Calculated properties

At the LAK with a full core hole on r2SCAN geometries level, an O atom (neighbours Zn at 1.84 Å (which has 4 O), Zn at 1.87 Å (4 O), In at 2.11 Å (5 O)) in reduced-density amorphous InGaZnO₄ (ρ = 5.53 g cm⁻³) (pristine, quenched model 3, 1 eV broadening, energies calibrated against the measured ZnO peak) (remark: not checked against measurements; a learned potential made the glass) shows an oxygen K-edge photoabsorption cross section at peak 1 of 5 of 0.78 Mb, a σ_abs at O K-edge peak 2 of 5 of 0.90 Mb, a σ_peak (O K-edge XAS, peak 3 of 5) of 0.62 Mb, an oxygen K-edge X-ray absorption cross section at peak 4 of 5 of 0.42 Mb and an oxygen K-edge X-ray absorption cross section at peak 5 of 5 of 0.48 Mb.